| formula | space group | system | method | remark | result |
|---|---|---|---|---|---|
| K3LuBi2O8 | P-3m1 | - | r2SCAN | - | density 5.594 g/cm³; mean distance to the nearest neighbour 2.141 Å; lattice constant a 6.092 Å; lattice constant c 7.742 Å; mean distance from the Bi site to its 4 nearest neighbours 1.988 Å |
| Hf₃NbBi₂P₂ | P3m1, No. 156 | - | PBEsol | - | lowest optical phonon at the zone centre (negative if imaginary) 71.95 cm⁻¹ |
| TiGa | Amm2, No. 38 | - | PBEsol | - | volume 15 Å³ per atom |
| MnCr₂Se₄ | P1̄, No. 2 | biaxial ε∥ = -1%, (001) plane | PBEsol+DMFT | - | largest lasting moment of a d shell in the paramagnet 4.543 μB; largest instantaneous moment of a d shell 4.598 μB |
| WGe2 | I4/mmm | -1% uniaxial strain along [110] | PBEsol | - | volume 15 Å³ per atom |
| HfZrSe₃Te | P3m1, No. 156 | - | rev-vdW-DF2 | - | lowest optical phonon at the zone centre (negative if imaginary) 28.65 cm⁻¹ |
| Zr₃MoPd₂Si₃ | Amm2, No. 38 | - | PET-OMat-S (machine-learned potential) | - | energy of formation -0.9 eV per atom |
| La3Al | Pm-3m | - | HSE06 | doubtful: it includes the strain energy of another functional's geometry | energy of formation -0.2 eV per atom |
| TiNbWAl₉ | Fmm2, No. 42 | - | PET-OMAD-S (machine-learned potential) | without LO-TO splitting | top optical phonon 386 cm⁻¹ |
| SrAg₃Ga₂ | P6/mmm, No. 191 | with the lattice vectors of SrPt₃Ga₂ | PBEsol | - | density of states within about 0.2 eV of the Fermi level 0.510 states/eV per atom; Drude plasma energy (mean over directions) 5.699 eV; Drude plasma energy (along c) 7.237 eV; resistivity times mean free path, ρλ (mean over directions) 11.90 10⁻¹⁶ Ω m²; resistivity times mean free path, ρλ (in the basal plane) 13.42 10⁻¹⁶ Ω m²; resistivity times mean free path, ρλ (along c) 9.707 10⁻¹⁶ Ω m² |
| La₂PtO₂ | I4/mmm, No. 139 | - | SevenNet-l3i5 (machine-learned potential) | - | volume 20 Å³ per atom |
| Mg₃ZnO₄ | R3̄m, No. 166 | - | PBEsol | without LO-TO splitting | top optical phonon 649 cm⁻¹ |